compound & symmetry & system & functional & remark & result \\
\hline
bare GaAs(110) & - & surface Ga atom (bonded to 3 As, and to N of the adsorbate; 0.2 Å below the adsorbate-free surface's top heavy atom) beside intact adsorbed SiH(NMe2)3, coverage 0.74 per nm² & r2SCAN on r2SCAN+rVV10 geometries & - & ground-state QTAIM charge of Ga 0.84 e; net Bader charge of the core-ionized gallium atom, core-hole charge included 0.80 e \\
5 Ti(CH$_{3}$)Cl$_{3}$(g) + 3 SiCl$_{4}$(g) + 16 H$_{2}$(g) → Ti$_{5}$Si$_{3}$(s) + 5 CH$_{4}$(g) + 27 HCl(g) & - & - & ωB97M(2) with measured sublimation enthalpies and rev-vdW-DF2's formation energy of the solid & the same calculation in ωB97M-V missed its lab check & change in enthalpy on reaction, ΔH, at 298 K 14.58 eV \\
rutile TiO2 with 2 Al for Ti and 1 O vacancy in 8 formula units & - & lowest arrangement found, (101) film strained 50% of the way to the lattice of RuO2, space group P1 & DFT-PBEsol & not checked against measurements; the film keeps a shear from its dopants' order & in-plane misfit strain from the basal lattice constant (tensile positive) -0.90 %; strain applied to the film plane via the c lattice parameter (tension positive) 2.48 % \\
pristine RuAl(110) & - & ordered monolayer of the thiol C6HF5S (R-SH → RS* + ½ H2, R = pentafluorophenyl), Γ = 3.99 molecules nm⁻², 2/cell & optB88-vdW on rev-vdW-DF2 geometries & this kind of calculation missed its lab check; r2SCAN+rVV10's magnetism here may be an artefact; such changes were mostly too negative; noisy by about 0.05 eV; a packing with broken molecules is lower, so the layer may not last & work function shift relative to the uncoated surface 0.40 eV \\
hexagonal La$_{2}$O$_{3}$ & - & point defect Ni$_{La}$, charge 0, spin 3/2, about C3v symmetry, nucleus: Ni with 4 O at 1.86 to 1.94 Å, part of the defect and with the most spin & hybrid DFT (HSE06) & transition-metal guests' couplings missed their lab check; the orbital term is left out, and may be large & dipolar hyperfine parameter T for ⁶¹Ni (A$_{∥}$ = A$_{iso}$ + 2T) 21.0 MHz \\
Cu(iPr-amd) adsorbed on Al-terminated θ-CuAl2(001) precovered with 0.5 iPr-amd per nm² & - & 1.83 nm² cell, iPr-amd: N,N'-diisopropylacetamidinate & r2SCAN+rVV10//rev-vdW-DF2 & the same calculation in rev-vdW-DF2 missed its lab check on clean surfaces & adsorption energy E$_{ads}$ (negative = bound) -4.60 eV; ΔE$_{ads}$ relative to the clean surface (positive = weaker adsorption) 0.08 eV \\
amorphous gallium zinc oxide (Ga:Zn = 2:1 in atomic ratio) with interstitial hydrogen & - & - & DFT (r2SCAN) & a learned potential made the glass; the activation energy is too high, to judge by measurements & standard deviation among samples of the long-range migration barrier measured from the deepest site, charge +1 0.15 eV \\
short-circuited Mo(110)/wurtzite Al$_{0.67}$Sc$_{0.33}$N(0001)/Mo(110) capacitor & - & 8 cation planes thick, ordered alloy with zigzag chains of the rarer cation, at +1% biaxial strain, bcc Mo strained to fit the film, abrupt single-domain model & LDA on r2SCAN+rVV10 geometries & the same calculation in HSE06 missed its lab check & n-type SBH (polarization away from the interface) 0.68 eV; electron barrier Φ$_{e}$ at the interface with positive bound polarization charge 0.95 eV; Schottky barrier for holes Φ$_{Bp}$ (P away from the contact) 1.92 eV; hole barrier height for polarization directed toward the interface 1.65 eV \\
wurtzite Zn0.67Mg0.33O with Ge on 4.17% of the cation sites and compensating vacancies on 4.17% of the cation sites & - & stress-free, one quasi-random Zn28Mg16Ge2O48 cell, single domain & r2SCAN+rVV10 & this method missed its lab check & piezoelectric charge coefficient (d33) 20.4 pm/V; piezoelectric charge coefficient (d31) -8.2 pm/V; piezoelectric charge coefficient (d15) -10.7 pm/V; film piezoelectric modulus d33,f under substrate clamping, along c 10.51 pm/V \\
Cl replacing Co at the Σ3 (112)[1-10] symmetrical tilt grain boundary in C1 CoSi$_{2}$ & - & area per solute atom of 1.04 nm² & DFT-PBEsol & not checked against measurements & minimum segregation energy over all sites, relative to a substitutional site in bulk CoSi$_{2}$ (negative if bound) -0.46 eV \\
interstitially incorporated Li in amorphous WSi$_{2}$ & - & atom relaxed after insertion at the largest voids, unweighted mean over sites & RPBE on r2SCAN geometries & the same calculation in r2SCAN missed its lab check; a learned potential made the glass; single hops understate the barrier to diffusion & migration barrier of the lowest-energy single hop, relative to its starting site 1.11 eV; solution energy at the saddle point of the lowest-barrier hop, relative to bulk Li 0.69 eV \\
an O vacancy with 2 N in place of 2 O beside it near the interface of amorphous SiO2 on amorphous InGaZnO4 & - & 3.3 Å into the amorphous InGaZnO4 from interface 1 & DFT (r2SCAN) & one site in one model; a metastable level in HSE06; the glass itself may hold the carrier; includes a wider rearrangement of the stack; the same calculation in HSE06 missed its lab check & E(+2/+1) − E$_{V}$, with E$_{V}$ of amorphous InGaZnO$_{4}$ 1.07 eV \\
theta-Al2O3 & C2/m & F on O's site next to interstitial H, charge -1, spin 1/2, on the O site with 3 Al at a mean 1.83 Å, about C1 symmetry, nucleus: O with 4 Al at 1.80 to 1.97 Å, 1.8 Å from the atom with the most spin & hybrid DFT (HSE06) & this charge is never the stable one & isotropic hyperfine interaction with the oxygen-17 nucleus -90.8 MHz; anisotropic part b of the ¹⁷O hyperfine interaction (A∥ = a$_{iso}$ + 2b) -6.47 MHz; ¹⁷O quadrupole coupling constant 0.39 MHz; electric field gradient asymmetry parameter 0.80; integrated spin magnetization in the atom's Voronoi volume 0.055 electrons; spin-up minus spin-down s occupation in the atom's PAW sphere 0.010 electrons \\
the aqueous cleavage of the Si-O bond of Si-OH at a corner of the cage Si4O6, whose other corners bear H (a cluster model of SiO2) by water (helped by H3PO4) & - & 3 further explicit waters, etchant at 1 mol/L, associative path & ωB97M-V/SMD//B3LYP-D4 & this method missed its lab check & electronic energy of the post-reactive complex measured from the reactants at infinite separation -41.5 kJ/mol \\
monoclinic Ga$_{2}$O$_{3}$ & - & point defect P$_{i}$, q = +5 & DFT-PBEsol & rough, as a distortion around the defect is nearly unstable & on-site spring constant k$_{min}$ of phosphorus in the most compliant direction 52.6 eV/Å²; on-site force constant of P along the intermediate principal axis 54.4 eV/Å²; on-site IFC of P (stiffest axis) 61.3 eV/Å² \\
Ta & Im-3m & Cr on Ta's site at the ⟨100⟩ edge dislocation, Burgers vector ⟨100⟩, line along ⟨011⟩, glide plane (011), one defect per 9.3 Å of line & DFT-PBEsol & - & nearest-neighbor distance of Cr at the dislocation core 2.52 angstrom; q_Löwdin(Cr) at the dislocation core 0.30 e; distance r from the core center, most stable site 1.3 angstrom; excess Voronoi volume of the lowest-energy site, evaluated in the undecorated dislocation core -9.6 % \\
sixfold-coordinated site on the α-AlF$_{3}$ (01-12) surface & - & reaction Al* + 3 F* + 2 iPrOH(g) → Al vacancy + AlF(OiPr)2(g) + 2 HF(g) at a top Al atom (originally bonded to 6 F), A = 1.92 nm² per surface cell & HSE06-D3(BJ)//r2SCAN+rVV10 & r2SCAN+rVV10 missed its lab check on which materials etch & ΔE$_{rxn}$ per atom removed (overall reaction) 6.19 eV \\
zincblende GeSi & - & point defect Zn$_{Si}$, an ordered alloy, charge -1, spin 1/2, about Cs symmetry, nucleus: Ge with 3 Si at 2.38 to 2.39 Å and 1 Zn at 2.50 Å, with the most spin & PBEsol on HSE06 geometries & probably depends on the cell's size & integrated spin magnetization in the atom's Voronoi volume 0.130 electrons \\
gaseous [Al(NMe2)3]2 & - & name: tris(dimethylamido)aluminium dimer & G0W0@ωB97X-D3(BJ)//ωB97X-D3(BJ) & not checked against measurements & binding energy of occupied level 8 counted down from the HOMO, degenerate levels counted once 12.6 eV; binding energy of occupied level 9 counted down from the HOMO, degenerate levels counted once 12.9 eV; binding energy of occupied level 10 counted down from the HOMO, degenerate levels counted once 13.3 eV; binding energy of occupied level 11 counted down from the HOMO, degenerate levels counted once 13.4 eV; binding energy of occupied level 12 counted down from the HOMO, degenerate levels counted once 14.0 eV; binding energy of occupied level 13 counted down from the HOMO, degenerate levels counted once 14.5 eV \\
hydroxylated monoclinic ZrO2(-111), with 4.5 bridging OH per nm² & - & C atom (bonded to 2 H, C and I) of intact adsorbed EtI, coverage 0.75 per nm² & PBEsol ΔSCF on r2SCAN+rVV10 geometries & not checked against measurements & core-level C 1s binding-energy shift (relative to C bonded to 2 H, C and I in gaseous EtI) -1.05 eV \\
coherent epitaxial Si$_{0.5}$Ge$_{0.5}$ film on Si(001) & - & Si vacancy (charge -1; spin moment 1 μB; 2.1 Å into the Si0.5Ge0.5 from the interface; nearest its centre are Ge at 2.0 Å, Si at 2.0 Å and Ge at 2.0 Å) in a stack & PBEsol on HSE06 geometries & atoms' shifts narrowly missed their lab check; one small model of the interface & initial-state Si 2p binding energy shift due to the defect, for a single atom 4.5 Å from the defect centre -0.20 eV \\
amorphous InZnO_x (In/Zn = 1/2) & - & O atom (bonded to 3 In; 3.75 Å from the defect) at an O vacancy holding one H (charge -1; as H on metal; the missing O was bonded to 2 In and 2 Zn; nearest metals Zn at 1.9 Å, In at 1.9 Å, Zn at 2.4 Å, In at 2.6 Å and Zn at 3.0 Å) & DFT (r2SCAN) & not checked against measurements; a learned potential made the glass; it may ionize in a larger cell; metals trap two of the electrons, and in HSE06 such forms are almost never as stable as charge +1; without the cell's charged background, about 0.2 eV higher per unit of positive charge; with the core hole its sign may differ & ΔE$_{B}$(O 1s, initial state) with respect to the pristine-film O average -0.53 eV; O 1s binding energy shift in the initial-state approximation, relative to the same atom without the defect -0.05 eV \\
clean Ru(0001) surface & - & surface Ru atom (bonded to 9 Ru, and to 2 C of the adsorbate; 0.1 Å above the adsorbate-free surface's top heavy atom) beside reacted Ru(EtCp)2 (rearranged), 0.99 nm⁻² coverage & r2SCAN on r2SCAN+rVV10 geometries & other products may be lower & ground-state QTAIM charge of Ru 0.09 e; net Bader charge of the core-ionized ruthenium atom, core-hole charge included -0.21 e \\
amorphous indium gallium oxide (In:Ga = 1:1 in atomic ratio) with interstitial oxygen & - & - & HSE06 (relaxed in HSE06) & a learned potential made the glass; not checked against measurements, and a related check on crystals missed & site-to-site variation (standard deviation) of the 0/-2 defect level 0.21 eV; standard deviation across defect sites of the 0/-2 thermodynamic transition level measured from the valence band edge 0.22 eV; standard deviation across defect sites of the 0/-1 thermodynamic transition level measured from the valence band edge 0.32 eV \\
F–Si(100)(2×1) with one Si–F bond per dimer atom & - & Cl atom (bonded to Al; Cl-Al 2.07 Å) of intact adsorbed AlCl3, 0.85 nm⁻² coverage & r2SCAN on r2SCAN+rVV10 geometries & at best metastable, as a reacted form is lower & ground-state QTAIM charge of Cl -0.78 e; net Bader charge of the core-ionized chlorine atom, core-hole charge included 0.06 e; gain in QTAIM electron population of the adsorbate due to the core hole (exaggerates the charge transfer) 0.10 \\
GaSb & F-43m, no. 216 & Cu interstitial at the Sb-core 90° Shockley partial dislocation, Burgers vector 1/6⟨112⟩, line along ⟨110⟩, glide plane (111), core structure: glide set, with the double-period reconstruction, one defect per 17.3 Å of line & DFT (r2SCAN) & this method missed its lab check in Si; the core shifts or is rebuilt, so it depends on the defects' spacing; includes the potential of a charged line, which depends on the cell & dislocation binding energy for a Fermi level 0.07 eV above the valence band maximum, positive if attractive 0.73 eV; dislocation binding energy for a Fermi level 0.35 eV above the valence band maximum, positive if attractive 1.74 eV \\
P21/c-phase Hf$_{0.5}$Zr$_{0.5}$O$_{2}$ with 6.25% of the cation sites taken by Y and 3.12% of the anion sites taken by H & - & fully relaxed, single Hf$_{15}$Zr$_{15}$Y$_{2}$O$_{62}$H$_{2}$ SQS & r2SCAN+rVV10 & - & mean Born dynamical charge of Y 3.85 e; mean Born dynamical charge of Hf 5.14 e; mean Born dynamical charge of Zr 5.21 e; mean Born dynamical charge of O -2.60 e; mean Born dynamical charge of H -0.90 e \\
first transition state in the aqueous oxidation of the Ge-Ge bond of Ge(OH)2F-GeH3 (a cluster model of germanium) by HO2⁻ & - & 3 further explicit waters, etchant at 1 mol/L, multistep oxidation; at this point: Ge-O forms & ωB97M-V/SMD//B3LYP-D4 & - & Wiberg index of the scissile Ge–Ge bond to the leaving group 0.90; IAO charge on the central Ge atom 1.38 e; leaving Ge atom charge (IAO) 0.28 e; Wiberg index of the developing Ge···O bond 0.06 \\
rock-salt MgO with 1 Ti on Mg sites and 1 Mg vacancy in a 16-formula-unit supercell & - & lowest-energy config. found, stress = 0, SG I4/mmm, pseudocubic a ≤ b ≤ c & PBEsol on r2SCAN+rVV10 geometries & this method missed its lab check & high-frequency dielectric constant along a 3.45; ε$_{∞}$ along b 3.45; c-axis electronic dielectric constant 3.41 \\
amorphous oxide with a metal composition of In:Ga:Zn = 1:2:1 & - & O atom (bonded to 2 Ga and 1 Zn; 3.63 Å from the defect) at interstitial H (charge -1; as a hydroxyl; nearest metals Ga at 2.4 Å, Ga at 2.5 Å, In at 3.1 Å, Ga at 3.3 Å and Ga at 3.3 Å) & HSE06 on r2SCAN geometries & such values missed their lab check; a learned potential made the glass; metals trap two of the electrons, and in HSE06 such forms are almost never as stable as charge +1; includes a lasting rearrangement of the glass & ¹⁷O quadrupolar coupling constant C_Q 6.21 MHz \\
monoclinic HfO$_{2}$ & - & Ta$_{Hf}$–Ba$_{Hf}$ complex, total spin moment of 1 μB in the -2 charge state and 2 μB in the -3 charge state & DD-r2SCAN & the spin is unsure; the pair isn't bound at some charges; such values missed their lab check & optical ionization energy (vertical) for electron detrapping from charge -3 1.39 eV \\
GaF3(01-12) at its sixfold site & - & reaction Ga(NMe2)2* + F* + Ga(NMe2)3(g) → Ga(NMe2)3* + GaF(NMe2)2(g) at a top Ga atom (originally bonded to 6 F), 2.01 nm² cell & rev-vdW-DF2//r2SCAN+rVV10 & not checked against measurements; a state may be metastable & energy of reaction for ligand uptake -0.72 eV \\